Computed values

Crystal & Space group & Case & Method & Theoretical widest gap near the Fermi level [eV] & Theoretical gap between filled and empty levels [eV] \\
\hline
Sc$_4$In$_3$N$_7$ & Immm, orthorhombic & neutral Sc-site vacancy (site 1 of 2), 28-atom cell & DFT-r2SCAN & 2.249 & 0.000 \\